At the HSE06 level, a germanium dangling bond with three germanium neighbors after fluorine addition, close to the interface of SiO2 with Ge(001) (1.0 Å from interface 2 on the Ge side) (remark: one site in one model; the site was built around H, so may be tight; a lower structure may be missing; not checked against measurements) shows a binding energy Eb (> 0 if bound) with respect to the F interstitial 7.1 Å deep in Ge, for EF at the Ge VBM of 1.75 eV, a binding energy relative to interstitial F at a depth of 7.1 Å in the Ge (positive if bound) with the Fermi level at Ge midgap of 1.41 eV and a fluorine binding energy relative to its interstitial position 7.1 Å into the germanium (Fermi energy at the conduction-band minimum of Ge, positive if favourable) of 0.75 eV.
At the LAK on r2SCAN geometries level, an O atom (neighbours Ga at 1.90 Å (which has 5 O), Ga at 2.00 Å (5 O), In at 2.16 Å (4 O); 3.54 Å from the defect) at an O vacancy with one H 3.7 Å away (charge 0; as H on metal; the missing O was bonded to 2 In and 1 Ga; the metals nearest to the vacant site are In at 2.0 Å, Zn at 2.2 Å, Zn at 2.6 Å, Zn at 2.7 Å and Ga at 2.9 Å) in amorphous InGaZnO4 quenched at 270 K/ps (remark: not checked against measurements; a learned potential made the glass; it may ionize in a larger cell) shows an A_iso(¹⁷O) of -68.4 MHz, an oxygen-17 principal hyperfine parameter A of smallest magnitude of -57.9 MHz, a ¹⁷O hyperfine tensor eigenvalue of second-largest magnitude of -58.0 MHz and a ¹⁷O hyperfine coupling Azz (largest-magnitude principal value) of -89.3 MHz.
At the ωB97X-D3(BJ) level, the transition state of the gas-phase abstraction B(CH3)3 + OH → B(CH2)(CH3)2 + H2O (doublet path) shows an absolute value of the imaginary frequency of 424 1/cm, a net charge of the first reactant fragment from Hirshfeld population analysis of 0.06 e and a net unpaired spin population on the atoms from the first reactant of 0.30.
At the r2SCAN-D4//ωB97X-D3(BJ) level, the gas-phase ligand-exchange reaction SiF4 + SiCl4 → SiClF3 + SiCl3F (remark: not checked against measurements) shows a heat of reaction ΔH at 298 K of 1.3 kJ mol⁻¹.
According to RPBE//r2SCAN+rVV10, the reaction 1/2 Br2(g) → Br(surface) on Br/InP(110) with 10.9 Br atoms nm⁻² adsorbed on the originally clean surface (A = 1.47 nm² per surface cell) (remark: r2SCAN+rVV10 missed its lab check on metals; a rebuilt layer, which a real surface needn't reach) has a mean differential reaction energy over the range from zero to this coverage of -0.99 eV and a coverage-averaged reaction energy, 8.2 nm⁻² → this coverage of -0.87 eV.
At the harmonic transition-state theory on rev-vdW-DF2 level, the reaction Al(CH3CH(CH2)CH3)(dmap)* → Al(dmap)* + CH3CH(CH2)CH3* on Al/Cu-terminated η2-CuAl(001) (axes b < c < a) (dmap: 1-dimethylamino-2-propoxide) (remark: this method missed its lab check on barriers) shows a log10 of the rate constant of the forward reaction in s⁻¹ at 200 °C of 3.9, a log10 of the rate constant of the forward reaction in s⁻¹ at 300 °C of 5.5, a log10 of the rate constant of the forward reaction in s⁻¹ at 400 °C of 6.6 and a log10 of the reverse reaction rate per site in s⁻¹ at unit coverages and 300 °C of 4.4.
At the HISS level, the (V_O + H) complex near the SiO2/4H-SiC interface, polar faces (0.7 Å inside the amorphous SiO2 layer from interface 2, which it forms with the C face ((000-1)) of 4H-SiC) (remark: one site in one model; not checked against measurements) shows a ΔEr for passivation at EF = (Ec + Ev)/2 of 4H-SiC (atoms exchanged with H2 molecules, negative = exothermic) of -0.14 eV.
At the HSE06 level, Hf on Y's site next to Si on Y's site in cubic Y2O3 [Ia-3] (in its lowest form at each charge) (remark: not checked against measurements) shows a relaxation volume in charge state 0 of -9.6 Å³, a biaxial strain coefficient of the defect formation energy ((001) plane, tensile positive), lowest value over all orientations, charge state 0 of 18 meV/%, a max. slope of formation energy vs. (001) biaxial tensile strain across orientational variants of the defect, charge 0 of 139 meV/%, a lowest slope of formation energy vs. tensile strain among defect orientations, uniaxial stress along [110], charge 0 of -46 meV/% and a dE_f/dε for uniaxial stress ∥ [110] (ε > 0 in tension, q = 0, max. over orientations) of 132 meV/%.
At the r2SCAN-D4/SMD//B3LYP-D4 level, the aqueous cleavage of the Si-Ge bond of Si(GeH3)(OH)2-GeH3 (a cluster model of SiGe) by HF2⁻ (6 further explicit waters, etchant at 1 mol/L, associative path) (remark: this method missed its lab check) shows a Gibbs free energy of the product complex relative to the separated reactants at 25 °C of -81.1 kJ mol⁻¹.
According to ωB97M-V/SMD//B3LYP-D4, the aqueous cleavage of the Si-O bond of Si(OH)3-OAl(OH)2(H2O) (a cluster model of a silicate of Al) by HF with H3O⁺ (3 further explicit waters, etchant at 1 mol/L, its parts already together, associative path) (remark: this method missed its lab check; includes the metal's uptake of water; the metal may hold too few waters; forms with a further bridge, which can be much lower, were left out) has a Gibbs free energy of the product complex relative to the separated reactants at 25 °C of -50.6 kJ mol⁻¹.
At the DD-RSH-CAM level, a phosphorus substitutional on fluorine in α-CaF2 shows a zero-phonon transition energy for hole capture by the q = +1 defect of 7.77 eV, an E_rel (h⁺ capture at q = +1) of 3.26 eV, a ⟨ħω⟩ (h⁺ capture, initial q = +1) of 34 meV, a Huang–Rhys factor (lower bound) for hole capture in the +1 charge state of 95.7, a classical hole capture barrier from the configuration coordinate diagram (initial charge +1) of 1.57 eV and a peak photon energy emitted if hole capture by the +1 charge state is radiative of 4.52 eV.
According to r2SCAN with HSE06 band edges, an iridium substitutional on aluminum in YAG (Y3Al5O12) [Ia-3d] (Wyckoff 16a site, 6-fold coordinated by O, mean neighbour distance 1.92 Å) (remark: spin-orbit coupling matters here, and is left out; less sure for a partly filled d or f shell; an unsure finite-size correction; the carriers may be the host's own; a charge may not be stable; the host's gap may be too narrow) has a transition level ε(3+/2+) measured from the VBM of 0.64 eV, a transition level ε(3+/2+) measured down from the CBM of 5.61 eV, a transition level ε(2−/4−) measured from the VBM of 5.89 eV and a transition level ε(2−/4−) measured down from the CBM of 0.37 eV.
According to B3LYP-D4/C-PCM with no outer waters, [Mn(C3H4N2)2(H2O)4]²⁺ dissolved in water (octahedral, sextet, ligand bound by 2 ring N, protonated at ring N ×2; ligand, in any protonation state: imidazole) has a highest ν_harm of 3837 1/cm.
According to rev-vdW-DF2, Ir(acac)(CO)2* → Ir(acac)(CO)* + CO* (acac = acetylacetonate) on Ir(211) with a preadsorbed NH layer of 7.7 per nm² (1.82 nm² cell, acac: acetylacetonate) (remark: the barrier may be far too high, as the path may not begin at the reactant's lowest pose; the surface itself rearranges; the layer rearranges into a higher form than its reference, and a lower one may exist) has an Ir-C separation at the saddle point for the dissociating bond of 2.69 Å, a ν_imag of the transition state (magnitude, slab frozen) of 86 1/cm, a net charge on the adsorbate at the saddle point (Bader partitioning) of -0.86 e and a ΔZPE‡ (forward) of -0.02 eV.
According to rev-vdW-DF2, the reaction CH3CH2OH* + F* → CH3CH2O* + HF* on Ru(0001) precovered with 11.8 F per nm² (lateral cell area: 1.02 nm²) (remark: not checked against measurements; an adsorbed state may be short-lived) has a reaction energy relative to isolated adsorbed species, without coadsorbate interactions of -0.14 eV.
At the rev-vdW-DF2 level, the band of the rock of CH3 bonded to Si (the highest in wavenumber of 3 such; 3 modes per cell) at the reacting site after the step O-H* + SiMe3(NMe2) → O-SiMe3* + HNMe2 on OH-terminated Si(111) (one OH per surface Si atom) (A_cell = 1.2 nm²) (remark: not checked against measurements; an idealized termination; the product may have lower forms) shows an IIR per cell (E ⊥ surface) of 47 km/mol.